DFT results

Crystal & Symmetry & System & Theory & Remark & Highest power factor over relaxation time (300 K) [×10¹⁰ W/(m K² s)] & Highest power factor over relaxation time (600 K) [×10¹⁰ W/(m K² s)] & Highest power factor over relaxation time (900 K) [×10¹⁰ W/(m K² s)] \\
\hline
Y2ScIn3Se6 & C2/m & holes & r2SCAN + spin-orbit coupling & The undoped crystal's own electrons and holes change the coefficient by 10 μV/K or more up to 10¹⁸ per cm³ at 900 K, and the second set's often at heavier doping and lower temperature too. Those values hang on the gap, and on giving electrons and holes the same relaxation time. r2SCAN usually makes a gap too narrow. HSE06 gives these bands a gap of 0.95 eV & 2.3 & 6.3 & 11 \\
lanthanum orthoantimonate (LaSbO$_4$) & P2$_1$/c, No. 14 & electrons & HSE06 + spin-orbit coupling & - & 2.9 & 8.0 & 13 \\
B$_6$Ba$_3$O$_{16}$Si$_2$ & P-1, No. 2 & electrons & r2SCAN + spin-orbit coupling & - & 3.1 & 7.2 & 11 \\
Se$_4$SnSr$_3$ & Pmm2, No. 25 & electrons & r2SCAN + spin-orbit coupling & The undoped crystal's own electrons and holes change the coefficient by 10 μV/K or more up to 10¹⁸ per cm³ at 900 K, and the second set's often at heavier doping and lower temperature too. Those values hang on the gap, and on giving electrons and holes the same relaxation time. r2SCAN usually makes a gap too narrow. HSE06 gives these bands a gap of 0.98 eV & 4.5 & 8.9 & 19 \\